formula	space group	theory	enthalpy of formation [eV atom⁻¹]
CdMgTe3Zn	No. 156	LDA	-0.52
As4In5Sb	No. 160	r2SCAN	-0.35